We ran r²SCAN on ZrSn (space group Pnma, No. 62) and found that its theoretical E_g (with SOC) is 0.00 eV.
We ran r²SCAN on HfCu9In2 (space group R-3m, No. 166) and found that its theoretical E_g (with SOC) is 0.00 eV.